Simulation summary

Pd at the Ru position (site 1 of 3) in Sc6Ru5Fe in C2/m, no. 12 (1/10 substitution) was studied in r²SCAN (remark: doubtful: the cells may be in different spin or electronic states, so their differences needn't come from the stated change), where its a-axis length equals 7.894 Å, its b lattice parameter equals 13.61 Å and its unit cell dimension c equals 4.507 Å.